monoclinic Ni<sub>2</sub>Cu<sub>3</sub> (001) (C2/m) (7.9 Å thin film) was studied in PBEsol, where its density of states within about 0.2 eV of the Fermi level equals 1.199 states/eV per atom.
Within RPBE, tetragonal YNi<sub>2</sub>B<sub>2</sub>C (I4/mmm) is found to have a density of states within about 0.2 eV of the Fermi level of 0.475 states/eV per atom.